r²SCAN gives AlLiGe [P4/nmm] a magnetization M of 0.00 μB/atom.